Calculated properties

When tetragonal NaBiS2 (space group P4/mmm) is calculated with r²SCAN+D3(BJ), the formation energy is -0.9 eV per atom.
When trigonal ordered VS1.5Te0.5 (space group P3m1) is calculated with PBE+rVV10L (remark: doubtful: it includes the strain energy of another functional's geometry), the formation energy is -0.8 eV per atom.
We ran r2SCAN on vacancy-ordered double perovskite Rb2ZrCl6 (space group Fm-3m) and found that its formation energy is -2.3 eV per atom.
We ran MACE-MPA-0+D3(BJ) (machine-learned potential) on monoclinic Sb2AlP2As (space group Cm) (remark: doubtful: it relaxed to a cell whose proportions differ from the given one's by over 8%) and found that its formation energy is 0.0 eV per atom.